Computed values

crystal	space group	system	theory	result
Ga1 Mn1 Rh2	#225	+1.5% [001] uniaxial strain	BEEF-vdW	net magnetic moment μ 1.05 μB per atom
As1 Ir2 Sb1 Se2	#4	-2.25% [001] uniaxial strain	r2SCAN0	theoretical electronic band gap 2.57 eV